DFT results

| Crystal | Functional | Remark | Decadic logarithm of the reaction rate constant in cm³ per molecule per second at 100 °C in the high-pressure limit | Decadic logarithm of the reaction rate constant in cm³ per molecule per second at 200 °C in the high-pressure limit | Decadic logarithm of the reaction rate constant in cm³ per molecule per second at 300 °C in the high-pressure limit | Decadic logarithm of the reaction rate constant in cm³ per molecule per second at 400 °C in the high-pressure limit |
|---|---|---|---|---|---|---|
| ligand redistribution RuCl4(g) + SiH2Cl2(g) → RuHCl3(g) + SiHCl3(g) | transition-state theory with Eckart tunneling on ωB97M-V//ωB97X-D3(BJ) | not checked against measurements; a ground state's spin is unsure | -23.9 | -22.0 | -20.8 | -19.9 |
| formation of RhH(CH2CHCH2)(CH3O)(CO)2 from Rh(CH2CHCH2)(CO)2 and CH3OH by gas-phase oxidative addition | transition-state theory with Eckart tunneling on r2SCAN-D4//ωB97X-D3(BJ) | the same calculation in ωB97M-V missed its lab check on rates; may be far slower at low pressure | -33.6 | -29.7 | -27.0 | -25.1 |